[r2SCAN] BiF3IK (space group C2/m, No. 12): formation enthalpy = -2.31 eV/atom
[r2SCAN] Ag2Au9Ga4 (space group P-3m1, No. 164): formation enthalpy = -0.07 eV/atom
[r2SCAN] Ga2YZn4 (space group Cmmm, No. 65): formation enthalpy = -0.33 eV/atom
[r2SCAN] Al8CoY2 (space group P4/mmm, No. 123): formation enthalpy = -0.45 eV/atom
[r2SCAN+rVV10] C14H14N4O6 (space group P-1): formation enthalpy = -0.14 eV/atom
[r2SCAN] AlGa12Mg3 (space group P4/mmm, No. 123): formation enthalpy = 0.00 eV/atom
[r2SCAN] Rb2K2V2O7 (space group C2/m): formation enthalpy = -2.45 eV/atom
[r2SCAN+rVV10] Cs4O3S4V2 (space group Pnma, No. 62): formation enthalpy = -1.90 eV/atom
[r2SCAN] Ga2Pt4Sr3 (space group C2/m, No. 12): formation enthalpy = -0.90 eV/atom
[r2SCAN] Au2CaSi (space group Cmcm, No. 63): formation enthalpy = -0.59 eV/atom
[r2SCAN+rVV10] C10H6Br2O2S3 (space group P-1, No. 2): formation enthalpy = -0.07 eV/atom
[r2SCAN] Ag5La6Sb (space group Immm, No. 71): formation enthalpy = -0.42 eV/atom
[r2SCAN+rVV10] CdI2Cl8 (space group C2/c): formation enthalpy = -0.62 eV/atom
[r2SCAN] Ca2IrRhZn (space group Imm2, No. 44): formation enthalpy = -0.48 eV/atom
[r2SCAN] NbOScZr2 (space group P4/mmm, No. 123): formation enthalpy = -1.19 eV/atom
[r2SCAN+rVV10] AcBi2Cs3Te6 (space group C2/m, No. 12): formation enthalpy = -1.08 eV/atom
[r2SCAN+U] Cd6FeO8 (space group I4/mmm, No. 139): formation enthalpy = -1.30 eV/atom
[r2SCAN+rVV10] As2Ba3BiNa3 (space group P-62m, No. 189): formation enthalpy = -1.04 eV/atom
[r2SCAN] SiY2 (space group Pnma, No. 62): formation enthalpy = -0.64 eV/atom
[r2SCAN+rVV10] Ba8Bi5Te (space group I-4): formation enthalpy = -1.33 eV/atom
[r2SCAN] Fr2O3Sn (space group Cmcm, No. 63): formation enthalpy = -1.68 eV/atom
[r2SCAN] Co15Ga2Pr2 (space group R-3m, No. 166): formation enthalpy = -0.03 eV/atom
[r2SCAN] AuPdTaTi (space group P4mm, No. 99): formation enthalpy = -0.43 eV/atom
[r2SCAN] La2O6RhZn (space group R-3, No. 148): formation enthalpy = -2.49 eV/atom
[r2SCAN] MoNb2Rh9 (space group P4/mmm, No. 123): formation enthalpy = -0.45 eV/atom
[r2SCAN+rVV10] C18H9N5 (space group P-1, No. 2): formation enthalpy = 0.13 eV/atom
[r2SCAN] As3Pd5Sr (space group Cmcm, No. 63): formation enthalpy = -0.64 eV/atom
[r2SCAN] CrO8RbSe2 (space group P-3, No. 147): formation enthalpy = -1.31 eV/atom
[r2SCAN] Ir4MgZr3 (space group R-3m, No. 166): formation enthalpy = -0.84 eV/atom
[r2SCAN+rVV10] BaBr4LiTl (space group P2_1/m, No. 11): formation enthalpy = -1.81 eV/atom
[r2SCAN+rVV10] AsBa2Li2Sb (space group P-6m2, No. 187): formation enthalpy = -1.16 eV/atom
[r2SCAN] MoRh2V5 (space group Amm2, No. 38): formation enthalpy = -0.29 eV/atom